{"formula": "cubic GaN, doped with 10^15.8 cm⁻³ Mg, grown at 900 °C with anion share 1 and 10^−1 bar of hydrogen, annealed at 800 °C", "xc": "r²SCAN", "remark": "hydrogen from H2 or its compound with the anion, whichever gives it the lower chemical potential", "Fermi level at 300 K [eV]": 0.250, "acceptor level [eV]": 0.127}
{"formula": "ZnO, doped with 10^20.7 cm⁻³ Li, grown at 400 °C with anion share 1 and 10^0 bar of hydrogen, annealed at 400 °C", "xc": "r²SCAN", "remark": "hydrogen from H2 or its compound with the anion, whichever gives it the lower chemical potential", "Fermi level at 300 K [eV]": 0.00989, "log10 of the solubility per cm³": 19.80, "supersaturation [eV]": 0.210}
{"formula": "crystal of GeO2 with aluminum doping of 10^16 per cm³, thermally annealed at 900 °C following 900 °C growth at anion share 1 under hydrogen at 10^−0.5 bar", "xc": "r²SCAN", "remark": "hydrogen from H2 or its compound with the anion, whichever gives it the lower chemical potential", "Fermi level at 300 K [eV]": 0.217, "acceptor level [eV]": 0.112, "log10 of the solubility per cm³": 20.30}